Simulation summary

## yttrium hexaboride (YB6) [Pm-3m]
r2SCAN results
longitudinal velocity of sound: 8.89 km/s
S-wave velocity V_S: 4.81 km/s
Debye temperature: 682 K
experimental value: Debye temperature = 922 K

## Magnéli phase tetratitanium heptoxide
PBEsol results
Ti spin magnetic moment m_s: 0.21 μB